First-principles data

r2SCAN gives Ca2Ru4B2SnSi3 in I4mm a formation enthalpy of -0.5 eV/atom.
HSE06 gives Co4SiGe in No. 31 (remark: doubtful: it includes the strain energy of another functional's geometry) a formation enthalpy of -0.1 eV/atom.